Simulation summary

Formula, Symmetry, Theory, Remark, Calculated VBM–CBM gap [eV]
TmDyNa2S4, "P2/m, no. 10", HSE06, 4f levels left out, 3.2
YbFrTe2, "R-3m, no. 166", HSE06, -, 0.7
Rb5EuMo4O16, P2/m, HSE06, -, 3.1
NpO2Br2, "I4/mmm, no. 139", HSE06, -, 1.9